S diffusion along the coincidence interface of Cu(111) with two sheets of 2H-MoS2, matched at 19:12 surface cells, rotated by 6.6°, MoS2 strained by -0.2% and -0.2% by RPBE+D4 (remark: the same calculation in r2SCAN missed its lab check; an idealized interface) -> migration energy of the S–vacancy pair on Cu sites along [-101] 0.82 eV, migration energy of the S–vacancy pair on Cu sites along [1-21] 0.82 eV